Computed values

Q: What does r2SCAN+rVV10 give for Zr(NMe2)4 adsorbed on bare bixbyite Y2O3(111) (molecular adsorbate, areal density 0.52 nm⁻²)?
A: The shortest N(adsorbate)-Y(surface) bond length is 2.48 angstrom, the shortest Zr(adsorbate)-O(surface) bond length is 2.05 angstrom, the maximum adsorption-induced Zr–N bond length change is 0.256 angstrom, the maximum adsorption-induced C–H bond length change is 0.022 angstrom and the maximum adsorption-induced C–N bond length change is -0.021 angstrom.